First-principles data

1. Al1 Mo3 (Pm-3n, #223), freestanding 0.79-nm-diameter nanowire oriented along the [100] direction, 16-atom Al4Mo12 repeat unit: DFT (r2SCAN) (remark: this method missed its lab check on elements' work functions; magnetic here, unlike the bulk, perhaps spuriously) work function 4.19 eV
2. hydrogenated amorphous silicon nitride (SiN:H) with 20% H (modelled as Si44N62H26), reaction Si-H + HF → Si-F + H2 of one molecule with one Si-H bond, at one 1.47 Å bond picked as typical, with the attacked Si bonded to H at 1.47, N at 1.72, N at 1.75 and N at 1.85 Å, and the leaving H to 1 Si: r2SCAN+rVV10 (remark: not checked against measurements; the glass is a bond-switching model; other bonds change too) reactant complex energy with respect to the isolated molecule and the empty glass -0.18 eV
3. the aqueous cleavage of the Si-O bond of Si(CH3)-O at a corner of the cage Si4O6, whose other corners bear H (a cluster model of a low-k organosilicate) by OH⁻, 3 further explicit waters, etchant at 1 mol/L, associative path: B3LYP-D4/C-PCM (remark: this method missed its lab check) increase in Gibbs energy at 25 °C across the pair of points setting the barrier in ωB97M-V 48.5 kJ/mol
4. gas-phase reaction Al(dmap)(CH3)2 → Al(dmap)(CH3) + CH3, dmap: 1-dimethylamino-2-propoxide: ωB97M-V//PBE0-D3(BJ) (remark: not checked against measurements) heat of reaction, ΔH, at 298 K 378.2 kJ/mol
5. zinc-blende GaP (F-43m), vacancy of Ga next to a vacancy of P, charge +1, spin 1/2, about Cs symmetry, nucleus: Ga with 4 P at 2.35 to 2.38 Å, 2.35 Å from the atom with the most spin: hybrid DFT (HSE06) (remark: the isotropic part lacks core polarization) gallium-69 hyperfine parameter along the principal axis of weakest coupling -49.4 MHz, ⁶⁹Ga A-tensor eigenvalue of intermediate magnitude -52.5 MHz, ⁶⁹Ga A-tensor eigenvalue of largest magnitude -56.0 MHz
6. gas-phase dissociative electron attachment e⁻ + ZnMe(OSiH3) → Zn(OSiH3)⁻ + CH3: CCSD(T)//ωB97X-D3(BJ) (remark: not checked against measurements) thermochemical threshold at 0 K 1.25 eV
7. clean (100) surface of silicon with p(2×2) ordering of buckled dimers, O atom (bonded to C and Al, and to Si of the surface) of intact adsorbed AlMe2(OiPr), coverage = 0.85/nm2: r2SCAN+rVV10 (remark: at best metastable, as a reacted form is lower) bonded O–C distance 1.48 Å, bonded O–Al distance 1.93 Å, O–Si bond length to the surface 1.75 Å, Δz above the uppermost heavy atom of the adsorbate-free surface 1.4 Å
8. O vacancy with one H inside, in amorphous InZnO (cation ratio In:Zn = 1:3), q = +1, H–Zn = 1.67 and 1.68 Å, nearest O at 2.88 Å from H: DFT (r2SCAN) (remark: a learned potential made the glass; this method's wavenumbers just missed their lab check) highest harmonic wavenumber of H 1481 cm-1, net atomic charge of H from Bader analysis -0.44 e
9. amorphous In-Ga-Zn-O (In:Ga:Zn = 4:2:3), metal with a share of the trapped electrons at an O vacancy holding one H (charge -1; with two electrons trapped on metals): LAK on r2SCAN geometries (remark: such values missed their lab check, which had only other elements; a learned potential made the glass; most sites may ionize in a larger cell; some sites include a lasting rearrangement of the glass; most sites are probably less stable than at charge +1) absolute value of C_Q(¹¹⁵In), averaged over 18 In-occupied sites 269 MHz, ¹¹⁵In C_Q magnitude (min. of 18 In sites) 138 MHz, max. absolute ¹¹⁵In QCC (C_Q, 18 In sites) 465 MHz, 1σ scatter of absolute ¹¹⁵In C_Q values over 18 sites occupied by In 84 MHz, mean magnitude of the ¹¹⁵In quadrupolar coupling constant C_Q over the 6 sites coordinated by 3 O 310 MHz, size of the quadrupole coupling C_Q of ¹¹⁵In (mean over the 3 sites where it's bonded to 3 O and 1 H) 295 MHz
10. amorphous In-Ga-Zn oxide (In:Ga:Zn = 1:2:1), H atom (neighbours Zn at 1.94 Å (which has 4 O); nearest O at 2.18 and 2.59 Å) with the most spin in its sphere at interstitial H (charge 0; as H on metal; nearest metals Zn at 1.9 Å, Ga at 2.7 Å, Ga at 3.0 Å, Ga at 3.2 Å and Zn at 3.4 Å): DFT (r2SCAN) (remark: a learned potential made the glass; the structure isn't a minimum in HSE06; this form is never the stable one in HSE06) s-projected atomic spin population (PAW sphere) 0.304 electrons
11. wurtzite GaN with Li on 12.5% of the cation sites and Si on 25% of the cation sites, stress-free, one quasi-random Ga30Si12Li6N48 cell: DFT-LDA (remark: the same calculation in r2SCAN+rVV10 missed its lab check) ion-clamped dielectric constant perpendicular to c 5.27, ion-clamped dielectric constant parallel to c 5.48
12. cyclo[CH2CH2CH2CH2CH2CH2CH2CH]_ads → cyclo[CH2CH2CH2CH2CH2CH2CHCH]_ads + H_ads at the rhodium (211) surface: RPBE//rev-vdW-DF2 Ea from the adsorbed reactant 0.14 eV
13. gas-phase dissociative ionization e⁻ + Rh(hfac)(CO)2 → Rh(CO)2⁺ + hfac + 2 e⁻, hfac: hexafluoroacetylacetonato: r2SCAN-D4//ωB97X-D3(BJ) (remark: not checked against measurements; a ground state's spin is unsure) thermochemical threshold at 0 K 12.50 eV
14. α-cristobalite SiO2(101) slab with single (Q3) silanols at a coverage of 4.9 nm⁻², Al atom (in AlCl; bonded to Cl, and to 2 O and Si of the surface) of reacted AlCl (turned into AlClHO (with OH from the slab, on O and Si)), coverage = 0.61/nm2: PBEsol ΔSCF on r2SCAN+rVV10 geometries (remark: not checked against measurements; other products may be lower) core-level Al 2p3/2 binding-energy shift (relative to Al bonded to Cl in gaseous aluminium monochloride) -1.97 eV
15. ruthenium (0001) surface with adsorbed CHC, 1.02 nm² of surface per periodic cell: optB88-vdW//rev-vdW-DF2 (remark: lies above a mixture of thinner and denser layers in rev-vdW-DF2) average formation energy per adsorbed species at 8.8 per square nanometre, relative to CH4 and H2 in the gas phase 3.08 eV
16. amorphous HfO2 surface with a starting OH density of 6.7 nm⁻², of which 5.0 nm⁻² has been replaced by bromine, removal of one surface atom as HfBr4(g), simulation cell with a 1.20 nm² cross-section parallel to the surface: rev-vdW-DF2//r2SCAN+rVV10 (remark: not checked against measurements; a rebuilt layer, which a real surface needn't reach; an upper bound; one patch of a glass that a learned potential made) minimum removal energy over the sites sampled, any ligands coming from the surface 6.16 eV
17. reaction AlH2(iPr-amd)* → AlH2* + iPr-amd* on Al-terminated θ-CuAl2(001), iPr-amd: N,N'-diisopropylacetamidinate: harmonic transition-state theory on RPBE//rev-vdW-DF2 (remark: the barrier may be too low, as DFT didn't follow the whole path; DFT didn't follow the whole path) log10(k_rev/s⁻¹) at 300 °C, per site at unit coverages 3.6, log10 of the reactive sticking probability at 300 °C -13.7
18. gaseous Mn(MeCp)(CO)2⁺, quartet, cation of: dicarbonyl(methylcyclopentadienyl)manganese: ωB97M-V//ωB97X-D3(BJ) spin-state splitting E_sextet − E_quartet (no ZPE) 0.21 eV
19. a free-standing (0001) film of 5 cation layers cut from layered hexagonal (P63/mmc) ZnO, indexed on a 3.4 × 3.4 × 4.4 Å cell, bare: HSE06 on r2SCAN+rVV10 geometries (remark: not checked against measurements; the k-mesh can miss a band edge) χ (bulk CBM, two-surface average) 3.66 eV
20. B2 Co3 Hf1 (P6/mmm, #191), cell and coordinates from the r²SCAN meta-GGA: r2SCAN + SOC (remark: the lattice has imaginary phonons at 295 K in one or more functionals) a-axis ρ₀λ figure of merit in the constant-mean-free-path approximation 23.6 ×10⁻¹⁶ Ω m², ρ₀λ product along c (constant mean free path approximation) 6.02 ×10⁻¹⁶ Ω m², resistivity scaling figure of merit ρλ (constant-λ approximation, from orientation-averaged σ) 12.0 ×10⁻¹⁶ Ω m²
21. H-terminated Si(001)-(2×1) apart from the reaction site, with one subsurface Sb atom directly below the reaction site, reaction Cl* + H* → HCl(g) (recombinative desorption) at the two atoms of one dimer (Si-Cl and Si-H), cell cross-section 2.36 nm² parallel to the surface: r2SCAN+rVV10 ΔZPE‡ -0.12 eV, ΔE_ZPE of the reaction, with the products at infinite separation -0.07 eV
22. Au3 Cd1 (Pm-3m, #221): RPBE (remark: not checked against measurements) G/A (ballistic) across (001) 0.811 ×10¹⁵ S/m², G/A (ballistic) across (110) 0.848 ×10¹⁵ S/m², G/A (ballistic) across (111) 0.823 ×10¹⁵ S/m², direction-averaged specific Sharvin conductance 0.825 ×10¹⁵ S/m²
23. gas-phase ion-pair dissociation e⁻ + OsBr2 → OsBr⁺ + Br⁻ + e⁻: PBE0-D3(BJ)//ωB97X-D3(BJ) (remark: not checked against measurements) thermochemical threshold at 0 K 8.64 eV
24. boron nitride (F-43m, #216), B_N, charge -2, atom: B with 4 B at 1.58 Å, part of the defect: r2SCAN ΔSCF (remark: such values missed their lab check, which had only other elements) B 1s core-level shift (CLS) referenced to the ideal bulk crystal -10.08 eV, initial-state contribution to the B 1s core-level shift relative to the perfect crystal -9.58 eV, final-state contribution to the B 1s core-level shift relative to the perfect crystal -0.50 eV
25. pristine Mo(110), reaction MoCl5 → MoCl4* + Cl* at a full inhibitor layer of HCOOH (bound by HCOOH → CHO2* + ½ H2; 7.2 per nm²), cell footprint 1.54 nm²: r2SCAN+rVV10 (remark: the inhibitors move aside, over an unknown barrier) net Bader charge of the reacting Cl atom at the TS -0.60 e
26. alpha-Si3N4 (P31c), Bi on Si's site, on the 6c site with 4 N neighbours at a mean 1.74 Å, in the growth that favours it most, with chemical potentials relative to the elements of 0 eV for Bi and -1.6 eV for Si: r2SCAN with HSE06 band edges (remark: an unsure finite-size correction; not converged with the cell's size; not checked against measurements) ΔEf(q = -5) with the Fermi energy at the VBM 31.82 eV
27. amorphous Al2O3 with 7.2 OH per nm², surface O atom (bonded to 2 H and Al; donating an H bond to O; 0.7 Å below the adsorbate-free surface's top heavy atom) beside reacted HF (split into F (on Al) and H (on O)), coverage 0.90 per nm²: r2SCAN+rVV10 (remark: one small patch, and a learned potential made the glass; the surface is metastable, as it has a lower form; other products may be lower) shortest O-H bond distance 0.96 Å, largest bond length d(O–H) 0.99 Å, bonded O–Al distance 2.01 Å, donated H-bond length (H···O) 1.78 Å
28. NbAs (I41md), free-standing 0.43 nm diameter [110] nanowire, 4 atoms per repeat, as Nb2As2: DFT (r2SCAN) (remark: this method missed its lab check on elements' work functions; magnetic here, unlike the bulk, perhaps spuriously) work function 4.48 eV
29. one fluorine atom introduced into the amorphous TiN structure, averaged over supercells, no ZPE correction: PBEsol on rescaled r2SCAN geometries (remark: not checked against measurements; a cell of the glass isn't fully settled; for H in metallic glasses such barriers are mostly above the measured ones; a learned potential made the glass) activation energy for permeation per atom relative to F2 gas -1.29 eV
30. the gas-phase dissociative electron attachment e⁻ + VS2 → VS + S⁻: r2SCAN-D4//ωB97X-D3(BJ) (remark: not checked against measurements) thermochemical threshold at 0 K 2.16 eV
31. aqueous [Pb(HO2)(OH)(H2O)2], distorted seesaw, singlet, ligand bound by 1 O, protonated at O; ligand, in any protonation state: peroxide: ωB97M-V/SMD//B3LYP-D4 with no outer waters HOMO level -8.841 eV, ε_LUMO (orbital may be diffuse) 0.762 eV, continuum solvation free energy ΔG_solv -156.3 kJ/mol, net dipole moment 10.59 D
32. Si32C16O48H32 supercell representing OSG (SiCOH) with one CH2 bridge per three oxygen bridges, one Cl2 molecule, at the bottleneck of one simulation cell, in a ring of 8 Si, 1 C and 7 O atoms, centered 1.9 Å from the nearest atom of the unperturbed glass, shortest contact Cl–H 2.37 Å: transition-state theory on r2SCAN+rVV10 (remark: not checked against measurements; the glass is a bond-switching model; for the intact gas, which may also react with the glass; one of the path's saddles is unconfirmed, so the barrier may be too low; uncertain by an order of magnitude or more; a real film may be far more permeable) log10(P in mol/m/s/Pa) for the given cell, dilute-gas regime, 200 °C -58.1, log10(P in mol/m/s/Pa) for the given cell, dilute-gas regime, 400 °C -45.6